{"compound": "Hf₂S₂SeTe", "space_group": "Pm", "method": "r2SCAN+D3(BJ)", "average interlayer spacing [Å]": 6.274}
{"compound": "AgCu₃O₂", "space_group": "R-3m", "method": "GGA-PBE", "mean atomic volume [Å³ per atom]": 15.0}